hexagonal CsAgS (P6$_3$/mmc, no. 194)
functional: PBEsol
second-order elastic constant C$_{13}$: 15.88 GPa
second-order elastic constant C$_{33}$: 49.00 GPa
second-order elastic constant C$_{44}$: 15.51 GPa
Poisson's ratio (Hill): 0.274
longitudinal sound velocity v$_l$ (polycrystalline): 3.423 km s⁻¹
v$_t$ (polycrystal): 1.911 km s⁻¹

tetragonal YRh$_2$Sn (I4/mmm, no. 139)
functional: HSE06
second-order elastic constant C$_{13}$: 122.9 GPa
second-order elastic constant C$_{33}$: 210.3 GPa
second-order elastic constant C$_{44}$: 70.57 GPa
Poisson's ratio (Hill): 0.314
longitudinal sound velocity v$_l$ (polycrystalline): 4.957 km s⁻¹
v$_t$ (polycrystal): 2.580 km s⁻¹

tetragonal Li$_2$PbGeSe$_4$ (I$\bar{4}$2m, no. 121)
functional: rev-vdW-DF2
second-order elastic constant C$_{13}$: 28.74 GPa
second-order elastic constant C$_{33}$: 40.49 GPa
second-order elastic constant C$_{44}$: 18.65 GPa
Poisson's ratio (Hill): 0.305
longitudinal sound velocity v$_l$ (polycrystalline): 3.386 km s⁻¹
v$_t$ (polycrystal): 1.793 km s⁻¹

La2InGa (P4/mmm)
functional: PBEsol
second-order elastic constant C$_{13}$: 49.08 GPa
second-order elastic constant C$_{33}$: 69.34 GPa
second-order elastic constant C$_{44}$: 40.63 GPa
unscreened plasma energy averaged over polarisation directions: 3.284 eV
ab-plane unscreened plasma frequency: 3.310 eV
bare c-axis plasma frequency ω$_p$,c: 3.230 eV

tetragonal LaCo$_2$GeP (I4mm, no. 107)
functional: PBEsol
second-order elastic constant C$_{13}$: 99.52 GPa
second-order elastic constant C$_{33}$: 137.6 GPa
second-order elastic constant C$_{44}$: 100.9 GPa
maximum site-projected spin moment: 0.605 μ_B
unscreened plasma energy averaged over polarisation directions: 3.768 eV
ab-plane unscreened plasma frequency: 3.133 eV

rhombohedral SrSnS$_2$ (R$\bar{3}$m, no. 166)
functional: PBEsol
second-order elastic constant C$_{13}$: 44.66 GPa
second-order elastic constant C$_{33}$: 87.74 GPa
second-order elastic constant C$_{44}$: 45.59 GPa
Poisson's ratio (Hill): 0.271
longitudinal sound velocity v$_l$ (polycrystalline): 4.737 km s⁻¹
v$_t$ (polycrystal): 2.656 km s⁻¹

rhombohedral Sn$_3$Si$_3$N$_8$ (R$\bar{3}$m, no. 166)
functional: HISS+SOC
second-order elastic constant C$_{13}$: 115.5 GPa
second-order elastic constant C$_{33}$: 624.6 GPa
second-order elastic constant C$_{44}$: 151.1 GPa
Poisson's ratio (Hill): 0.246
theoretical Vickers hardness (H$_v$, empirical model): 25.08 GPa
longitudinal sound velocity v$_l$ (polycrystalline): 8.799 km s⁻¹

rhombohedral ZnSiN$_2$ (zinc silicon nitride) (R3m, no. 160)
functional: PBEsol
second-order elastic constant C$_{13}$: 95.78 GPa
second-order elastic constant C$_{33}$: 368.9 GPa
second-order elastic constant C$_{44}$: 77.09 GPa
Poisson's ratio (Hill): 0.285
longitudinal sound velocity v$_l$ (polycrystalline): 8.001 km s⁻¹
v$_t$ (polycrystal): 4.388 km s⁻¹

rhombohedral Hf$_2$ZnN (R$\bar{3}$m, no. 166)
functional: HSE06
second-order elastic constant C$_{13}$: 84.72 GPa
second-order elastic constant C$_{33}$: 239.3 GPa
second-order elastic constant C$_{44}$: 94.40 GPa
Poisson's ratio (Hill): 0.233
longitudinal sound velocity v$_l$ (polycrystalline): 4.878 km s⁻¹
v$_t$ (polycrystal): 2.879 km s⁻¹

BeZn2S3 (R3m)
functional: PBEsol
second-order elastic constant C$_{13}$: 47.72 GPa
second-order elastic constant C$_{33}$: 172.0 GPa
second-order elastic constant C$_{44}$: 34.13 GPa
Poisson's ratio (Hill): 0.295
longitudinal sound velocity v$_l$ (polycrystalline): 6.049 km s⁻¹
v$_t$ (polycrystal): 3.263 km s⁻¹

trigonal Mg$_4$Zn$_2$S$_3$Se$_3$ (P3m1, no. 156)
functional: PBEsol
second-order elastic constant C$_{13}$: 39.66 GPa
second-order elastic constant C$_{33}$: 95.40 GPa
second-order elastic constant C$_{44}$: 15.15 GPa
Poisson's ratio (Hill): 0.352
longitudinal sound velocity v$_l$ (polycrystalline): 4.938 km s⁻¹
v$_t$ (polycrystal): 2.361 km s⁻¹

tetragonal GaB$_2$N$_2$P (I$\bar{4}$m2, no. 119)
functional: PBEsol
second-order elastic constant C$_{13}$: 135.3 GPa
second-order elastic constant C$_{33}$: 415.0 GPa
second-order elastic constant C$_{44}$: 195.8 GPa
Poisson's ratio (Hill): 0.195
theoretical Vickers hardness (H$_v$, empirical model): 24.74 GPa
longitudinal sound velocity v$_l$ (polycrystalline): 9.957 km s⁻¹

hexagonal SrLa (P$\bar{6}$m2, no. 187)
functional: PBEsol
second-order elastic constant C$_{13}$: 8.33 GPa
second-order elastic constant C$_{33}$: 42.63 GPa
second-order elastic constant C$_{44}$: 10.74 GPa
unscreened plasma energy averaged over polarisation directions: 2.761 eV
ab-plane unscreened plasma frequency: 2.635 eV
bare c-axis plasma frequency ω$_p$,c: 2.998 eV

tetragonal AlScZr$_2$ (P4mm, no. 99)
functional: PBEsol
second-order elastic constant C$_{13}$: 82.01 GPa
second-order elastic constant C$_{33}$: 105.2 GPa
second-order elastic constant C$_{44}$: 54.62 GPa
unscreened plasma energy averaged over polarisation directions: 3.925 eV
ab-plane unscreened plasma frequency: 4.349 eV
bare c-axis plasma frequency ω$_p$,c: 2.898 eV

tetragonal MgZr$_2$Ti (P4/mmm, no. 123)
functional: HSE06
second-order elastic constant C$_{13}$: 39.29 GPa
second-order elastic constant C$_{33}$: 137.5 GPa
second-order elastic constant C$_{44}$: 53.45 GPa
Poisson's ratio (Hill): 0.238
longitudinal sound velocity v$_l$ (polycrystalline): 5.375 km s⁻¹
v$_t$ (polycrystal): 3.151 km s⁻¹

rhombohedral La$_2$Te$_3$ (dilanthanum tritelluride) (R$\bar{3}$c, no. 167)
functional: PBEsol
second-order elastic constant C$_{13}$: 34.74 GPa
second-order elastic constant C$_{33}$: 43.00 GPa
second-order elastic constant C$_{44}$: 10.37 GPa
Poisson's ratio (Hill): 0.417
longitudinal sound velocity v$_l$ (polycrystalline): 3.039 km s⁻¹
v$_t$ (polycrystal): 1.147 km s⁻¹